CCSD(T)//ωB97X-D3(BJ) run on protonolysis reaction SiHCl2OCH3(g) + CH3OH(g) → SiCl2(OCH3)2(g) + H2(g) (remark: the same calculation in ωB97M-V missed its lab check on activation energies) finished: enthalpy of activation at 298 K (singlet pathway, from separated reactants) = 120.4 kJ/mol
r2SCAN-D4//ωB97X-D3(BJ) run on protonolysis reaction SnClF3(g) + HF(g) → SnF4(g) + HCl(g) (remark: the same calculation in ωB97M-V missed its lab check on activation energies; the saddle lies below the separated products) finished: enthalpy of activation at 298 K (singlet pathway, from separated reactants) = 25.2 kJ/mol
PW6B95-D3(BJ)//ωB97X-D3(BJ) run on gas-phase reaction Hf(MeCp)2(CH3)2 + cyclo[OSiH2OSiH2OSiH2] → Hf(OSiH2OSiH2OSiH2(cyclo[C(CH3)CHCHCHCH]))(MeCp)(CH3)2, second reactant: a molecular model of a siloxane ring of three Si; surface modeled: silica (remark: not checked against measurements; another of the model's groups binds in the highest saddle, which may lie too low) finished: enthalpy of activation at 298 K (singlet pathway, from separated reactants) = 171.1 kJ/mol
ωB97M-V//ωB97X-D3(BJ) run on the gas-phase protolysis Ru(OH)Cl3 + H2O → Ru(OH)2Cl2 + HCl (remark: this method missed its lab check on activation energies; the saddle lies below the separated products) finished: enthalpy of activation at 298 K (singlet pathway, from separated reactants) = -2.3 kJ/mol
PBE0-D3(BJ)//ωB97X-D3(BJ) run on gas-phase Ir(acac)(CO)2 + HBr → IrBr(CO)2 + Hacac, Hacac: acetylacetone (enol), acac: acetylacetonate (remark: the same calculation in ωB97M-V missed its lab check on activation energies; the saddle lies below the separated products) finished: enthalpy of activation at 298 K (singlet pathway, from separated reactants) = 52.5 kJ/mol
r2SCAN-D4//ωB97X-D3(BJ) run on Rh(C2H4)2(acac) + SiH2Cl2 → RhH(SiHCl2)(C2H4)2(acac) (gas phase, oxidative addition), acac: acetylacetonate (remark: the same calculation in ωB97M-V missed its lab check on activation energies) finished: enthalpy of activation at 298 K (singlet pathway, from separated reactants) = 2.4 kJ/mol
ωB97M-V//ωB97X-D3(BJ) run on gas-phase abstraction Rh(MeCp)(chd) + Cl → Rh(cyclo[CH2CHCHCHCHCH])(MeCp) + HCl, chd: 1,3-cyclohexadiene (remark: this method missed its lab check on activation energies) finished: activation enthalpy ΔH‡ at 298 K for the doublet pathway from isolated reactants = -68.1 kJ/mol
PW6B95-D3(BJ)//ωB97X-D3(BJ) run on protonolysis reaction ReCl5 + CH3CH(CH3)OH → Re(CH3CH(CH3)O)Cl4 + HCl in the gas phase (remark: the same calculation in ωB97M-V missed its lab check on activation energies; strong spin-orbit coupling is left out) finished: enthalpy of activation at 298 K (triplet pathway, from separated reactants) = -3.4 kJ/mol
PW6B95-D3(BJ)//ωB97X-D3(BJ) run on gas-phase reaction Ni(allyl)Cp + GeH4 → NiHCp + GeH3CH2CHCH2 (remark: not checked against measurements) finished: enthalpy of activation at 298 K (triplet pathway, from separated reactants) = 119.2 kJ/mol
CCSD(T)//ωB97X-D3(BJ) run on protonolysis reaction SnH2(CH3)2(g) + H2(g) → SnH3(CH3)(g) + CH4(g) (remark: the same calculation in ωB97M-V missed its lab check on activation energies; its basis overbinds saddles with such heavy atoms, so the barrier is probably too low) finished: enthalpy of activation at 298 K (singlet pathway, from separated reactants) = 285.7 kJ/mol
PBE0-D3(BJ)//ωB97X-D3(BJ) run on gas-phase silylation Ru(acac)2(CO)2 + SiH2Cl2 → Ru(SiHCl2)(acac)(CO)2 + Hacac, Hacac: acetylacetone (enol), acac: acetylacetonate (remark: not checked against measurements; part of the path wasn't followed, so the barrier may be higher) finished: enthalpy of activation at 298 K (singlet pathway, from separated reactants) = 66.6 kJ/mol
PW6B95-D3(BJ)//ωB97X-D3(BJ) run on gas-phase reaction SiI(CH3)2(N(CH3)2) + HI = SiI2(CH3)(N(CH3)2) + CH4 (remark: the same calculation in ωB97M-V missed its lab check on activation energies) finished: enthalpy of activation at 298 K (singlet pathway, from separated reactants) = 155.7 kJ/mol
r2SCAN-D4//ωB97X-D3(BJ) run on protonolysis reaction ZnH(C2H5)(g) + H2(g) → ZnH2(g) + C2H6(g) (remark: the same calculation in ωB97M-V missed its lab check on activation energies) finished: enthalpy of activation at 298 K (singlet pathway, from separated reactants) = 144.8 kJ/mol
PBE0-D3(BJ)//ωB97X-D3(BJ) run on gas-phase protolysis Al(CH3CH(CH3)O)(CH3)2 + CH3CH2OH → Al(CH3CH(CH3)O)(CH3CH2O)(CH3) + CH4 (remark: the same calculation in ωB97M-V missed its lab check on activation energies) finished: enthalpy of activation at 298 K (singlet pathway, from separated reactants) = -25.5 kJ/mol
PW6B95-D3(BJ)//ωB97X-D3(BJ) run on gas-phase oxidative addition CuCp + SiH2Cl2 → Cu(SiH2Cl)CpCl (remark: the same calculation in ωB97M-V missed its lab check on activation energies) finished: enthalpy of activation at 298 K (singlet pathway, from separated reactants) = -46.0 kJ/mol
PW6B95-D3(BJ)//ωB97X-D3(BJ) run on the gas-phase insertion SiH(N(CH3)2)3 + SiF2 → CH3N(CH3)Si(N(CH3)2)(SiHF2)N(CH3)CH3 (remark: the same calculation in ωB97M-V missed its lab check on activation energies) finished: enthalpy of activation at 298 K (singlet pathway, from separated reactants) = 59.5 kJ/mol